{"formula": "InGaZnO4 with an amorphous structure", "case": "O atom (bonded to 1 In, 1 Ga and 1 Zn at 1.83 to 2.06 Å), defect-free, quenched sample 5", "xc": "r2SCAN", "remark": "such values missed their lab check; a learned potential made the glass; the sign means little, as η is near 1", "C_Q(¹⁷O) [MHz]": -4.53, "EFG asymmetry parameter η": 0.94}